{"formula": "sinoite (disilicon dinitride oxide)", "case": "F-N pair (F_O–N_O), charge 0, Cs symmetry, atom: the defect's N, with 2 Si as neighbours", "xc": "r²SCAN", "Einstein frequency along the stiffest axis (all other atoms fixed) [cm⁻¹]": 1190, "ν̃_E (intermediate-stiffness axis, all other atoms fixed) [cm⁻¹]": 469, "single-atom vibrational frequency in the softest direction with all other atoms frozen [cm⁻¹]": 306}
{"formula": "4H-carborundum", "case": "N on the C site, 4H polytype, charge +1, C3v symmetry, atom: the defect's N, with 4 Si as neighbours", "xc": "PBEsol at r2SCAN's lattice", "Einstein frequency along the stiffest axis (all other atoms fixed) [cm⁻¹]": 590}
{"formula": "zinc-blende SiGe", "sg": "F-43m", "case": "S on Si's site, an ordered alloy, charge +2, Td symmetry, atom: the defect's S, with 4 Ge as neighbours", "xc": "RPBE at r2SCAN's lattice", "ωE (stiffest axis, all other atoms clamped, 64-site cell, 1 k-point) [cm⁻¹]": 231}
{"formula": "alpha-quartz SiO2", "sg": "P3221", "case": "N on O's site next to interstitial F, charge -1, C1 symmetry, atom: the defect's N, with 2 Si as neighbours", "xc": "r²SCAN", "Einstein frequency along the stiffest axis (all other atoms fixed) [cm⁻¹]": 924, "ν̃_E (intermediate-stiffness axis, all other atoms fixed) [cm⁻¹]": 509, "single-atom vibrational frequency in the softest direction with all other atoms frozen [cm⁻¹]": 369}
{"formula": "m-hafnium dioxide", "case": "Al on the Hf site, charge -1, C1 symmetry, atom: the defect's Al, with 6 O as neighbours", "xc": "HSE06 at r2SCAN's lattice", "Einstein frequency along the stiffest axis (all other atoms fixed) [cm⁻¹]": 400}
{"formula": "ZB gallium(III) arsenide", "case": "B-H pair (B_Ga–H_i), charge 0, C3v symmetry, atom: the defect's B, with 1 H and 3 As as neighbours", "xc": "r²SCAN", "Einstein frequency along the stiffest axis (all other atoms fixed) [cm⁻¹]": 719, "ν̃_E (intermediate-stiffness axis, all other atoms fixed) [cm⁻¹]": 521, "single-atom vibrational frequency in the softest direction with all other atoms frozen [cm⁻¹]": 520}
{"formula": "diamond cubic elemental silicon", "case": "In-Si pair (In_Si–Si_i), charge +1, C3v symmetry, atom: the defect's Si, with 1 In and 9 Si as neighbours", "xc": "PBEsol at r2SCAN's lattice", "ωE (stiffest axis, all other atoms clamped, 64-site cell, 1 k-point) [cm⁻¹]": 294}
{"formula": "wurtzite gallium(III) nitride", "sg": "P63mc", "case": "F-H pair (F_i–H_i), charge 0, Cs symmetry, atom: the defect's H, with 1 N as neighbours", "xc": "r²SCAN", "Einstein frequency along the stiffest axis (all other atoms fixed) [cm⁻¹]": 3449, "ν̃_E (intermediate-stiffness axis, all other atoms fixed) [cm⁻¹]": 1005, "single-atom vibrational frequency in the softest direction with all other atoms frozen [cm⁻¹]": 720}
{"formula": "beta-trisilicon tetranitride", "case": "O on the N site, charge +1, C3h symmetry, atom: the defect's O, with 3 Si as neighbours", "xc": "r²SCAN", "Einstein frequency along the stiffest axis (all other atoms fixed) [cm⁻¹]": 606, "ν̃_E (intermediate-stiffness axis, all other atoms fixed) [cm⁻¹]": 605, "single-atom vibrational frequency in the softest direction with all other atoms frozen [cm⁻¹]": 413}
{"formula": "sapphire (aluminium oxide)", "case": "C-O pair (C_Al–O_i), charge -3, C1 symmetry, atom: the defect's O, with 1 C and 2 Al as neighbours", "xc": "r²SCAN", "Einstein frequency along the stiffest axis (all other atoms fixed) [cm⁻¹]": 1125, "ν̃_E (intermediate-stiffness axis, all other atoms fixed) [cm⁻¹]": 673, "single-atom vibrational frequency in the softest direction with all other atoms frozen [cm⁻¹]": 464}
{"formula": "tungstenite (tungsten disulphide)", "sg": "P63/mmc", "case": "interstitial H atom, 2H polytype, at the measured lattice, charge +1, D3h symmetry, atom: the defect's H, with 3 W as neighbours", "xc": "r²SCAN", "Einstein frequency along the stiffest axis (all other atoms fixed) [cm⁻¹]": 1587, "ν̃_E (intermediate-stiffness axis, all other atoms fixed) [cm⁻¹]": 1576, "single-atom vibrational frequency in the softest direction with all other atoms frozen [cm⁻¹]": 730}
{"formula": "HfZrO4", "sg": "Pc", "case": "F on O's site next to interstitial H, polar orthorhombic phase, Hf and Zr in alternate (001) planes, charge -2, at a 3-fold site of O, C1 symmetry, atom: the defect's H, with 2 Zr, 1 Hf, 3 O and 1 F as neighbours", "xc": "r²SCAN", "Einstein frequency along the stiffest axis (all other atoms fixed) [cm⁻¹]": 1697, "ν̃_E (intermediate-stiffness axis, all other atoms fixed) [cm⁻¹]": 1274, "single-atom vibrational frequency in the softest direction with all other atoms frozen [cm⁻¹]": 809}
{"formula": "monoclinic zirconium oxide", "sg": "P21/c", "case": "N-Ta pair (N_O–Ta_Zr), charge 0, at a 4-fold site of O, C1 symmetry, atom: the defect's N, with 1 Ta, 3 Zr and 3 O as neighbours", "xc": "r²SCAN", "Einstein frequency along the stiffest axis (all other atoms fixed) [cm⁻¹]": 695, "ν̃_E (intermediate-stiffness axis, all other atoms fixed) [cm⁻¹]": 538, "single-atom vibrational frequency in the softest direction with all other atoms frozen [cm⁻¹]": 486}
{"formula": "monoclinic indium gallium zinc oxide (InGaZnO4)", "sg": "P2/m", "case": "vacancy-H pair (V_O–H_i), Ga and Zn ordered in rows, charge +1, Cs symmetry, atom: the defect's H, with 1 Ga and 2 Zn as neighbours", "xc": "r²SCAN", "Einstein frequency along the stiffest axis (all other atoms fixed) [cm⁻¹]": 1156, "ν̃_E (intermediate-stiffness axis, all other atoms fixed) [cm⁻¹]": 914, "single-atom vibrational frequency in the softest direction with all other atoms frozen [cm⁻¹]": 819}
{"formula": "wurtzite zinc(II) oxide", "case": "F-N pair (F_O–N_O), charge 0, Cs symmetry, atom: the defect's F, with 4 Zn as neighbours", "xc": "r²SCAN", "Einstein frequency along the stiffest axis (all other atoms fixed) [cm⁻¹]": 283, "ν̃_E (intermediate-stiffness axis, all other atoms fixed) [cm⁻¹]": 266, "single-atom vibrational frequency in the softest direction with all other atoms frozen [cm⁻¹]": 211}
{"formula": "B1 magnesia", "case": "B-H pair (B_Mg–H_i), charge 0, C3v symmetry, atom: the defect's B, with 1 H, 3 O and 3 Mg as neighbours", "xc": "r²SCAN", "Einstein frequency along the stiffest axis (all other atoms fixed) [cm⁻¹]": 1119, "ν̃_E (intermediate-stiffness axis, all other atoms fixed) [cm⁻¹]": 657, "single-atom vibrational frequency in the softest direction with all other atoms frozen [cm⁻¹]": 656}